Calculated properties

* tetragonal BaTiO3, Er incorporated on the Ba sublattice: HSE (remark: the perfect host is probably unstable at 0 K) Er–O nearest-neighbour bond length for charge +1 2.27 Å, Er displacement from the ideal lattice site, charge state +1 0.57 Å, Er–O nearest-neighbour bond length for charge 0 2.25 Å, Er displacement from the ideal lattice site, charge state 0 0.58 Å
* corundum-type Ga2O3, Er incorporated on the Ga sublattice: r²SCAN (remark: this charge state isn't settled) Er–O nearest-neighbour bond length for charge +1 2.06 Å, Er displacement from the ideal lattice site, charge state +1 0.21 Å